Calculated properties

- costibite (cobalt antimony sulfide): DFT (PBE) density ρ 6.83 g/cc, formation energy ΔEcp relative to the most competing phases 12 meV/atom, cohesive energy (E_coh) 3.94 eV per atom, electronic density of states at the Fermi level N(EF) 0.154 per eV per atom; vs experimental value: density = 6.89 g/cm³ (costibite, calculated from X-ray cell)
- CrRuOs in Ama2: DFT (r2SCAN) density ρ 14.14 g/cc, formation energy ΔEcp relative to the most competing phases 122 meV/atom, cohesive energy (E_coh) 5.85 eV per atom, electronic density of states at the Fermi level N(EF) 0.84 per eV per atom
- Zr₅Ir₃B in P6₃/mcm: DFT (r2SCAN) density ρ 10.87 g/cc, formation energy ΔEcp relative to the most competing phases 144 meV/atom, cohesive energy (E_coh) 6.97 eV per atom, electronic density of states at the Fermi level N(EF) 1.01 per eV per atom
- Fe2VAl in Cmcm: DFT (r2SCAN) density ρ 6.94 g/cc, formation energy ΔEcp relative to the most competing phases 42 meV/atom, cohesive energy (E_coh) 4.62 eV per atom
- ZnWO4 in P63mc: DFT (PBE) density ρ 3.28 g/cc, formation energy ΔEcp relative to the most competing phases -40 meV/atom, cohesive energy (E_coh) 5.63 eV per atom; vs experimental value: ZnWO4 (sanmartinite (wolframite type), P2/c): density = 7.872 g/cm³ (298 K, X-ray density, X-ray diffraction)
- MnRhAs in P4/nmm: DFT (r2SCAN) density ρ 8.37 g/cc, formation energy ΔEcp relative to the most competing phases 52 meV/atom, cohesive energy (E_coh) 4.31 eV per atom, electronic density of states at the Fermi level N(EF) 0.46 per eV per atom
- Mo₉P in I4/mmm: DFT (PBE) density ρ 8.62 g/cc, formation energy ΔEcp relative to the most competing phases 830 meV/atom, cohesive energy (E_coh) 5.34 eV per atom, electronic density of states at the Fermi level N(EF) 1.05 per eV per atom
- Na₂LiTaO₄ in C2/c: DFT (PBE) density ρ 5.43 g/cc, formation energy ΔEcp relative to the most competing phases 1 meV/atom, cohesive energy (E_coh) 5.41 eV per atom
- LiPr₂S₂F₃ in Immm: DFT (r2SCAN) density ρ 5.21 g/cc, formation energy ΔEcp relative to the most competing phases 108 meV/atom
- Rb₃Ta₃O₆(BO₃)₂ in P6̄2m: DFT (PBE) density ρ 6.13 g/cc, cohesive energy (E_coh) 6.44 eV per atom
- Lu₂MnFeO₆ in P2₁/c: r2SCAN+U density ρ 8.44 g/cc
- Na2CdSnSe4 in I-42m: r2SCAN+rVV10 density ρ 4.09 g/cc, cohesive energy (E_coh) 3.06 eV per atom
- AuHg2I in P6/mmm: DFT (r2SCAN) density ρ 9.53 g/cc, formation energy ΔEcp relative to the most competing phases 120 meV/atom, cohesive energy (E_coh) 1.45 eV per atom, electronic density of states at the Fermi level N(EF) 0.24 per eV per atom
- Cs₃CoS₃ in C2/c: DFT (r2SCAN) density ρ 3.57 g/cc, cohesive energy (E_coh) 3.30 eV per atom
- RbInSe2 in I4/mcm: DFT (PBE) density ρ 4.60 g/cc, formation energy ΔEcp relative to the most competing phases 26 meV/atom, cohesive energy (E_coh) 2.98 eV per atom
- MgV₂B₆ in P6/mmm: DFT (PBE) density ρ 4.28 g/cc, formation energy ΔEcp relative to the most competing phases 40 meV/atom, cohesive energy (E_coh) 6.05 eV per atom, electronic density of states at the Fermi level N(EF) 0.27 per eV per atom